With DFT-r2SCAN, we obtain for LaZn2GaAl [Imm2] a lattice parameter a of 4.244 Å, a length of lattice vector b of 4.260 Å, a unit-cell parameter c of 10.84 Å, a mass density of 6.208 g/cc, a mean nearest-neighbor separation of 2.666 Å and a shortest center-to-vertex distance in the Al coordination polyhedron of 2.556 Å.

With DFT-HSE06, we obtain for Cd₂MgTe₃ [Cc, no. 9] (uniaxially strained by +0.5% along [010]) a lattice parameter a of 7.975 Å, a length of lattice vector b of 13.91 Å, a unit-cell parameter c of 7.981 Å, a mass density of 5.023 g/cc, a mean nearest-neighbor separation of 2.811 Å and a shortest center-to-vertex distance in the Cd coordination polyhedron of 2.841 Å.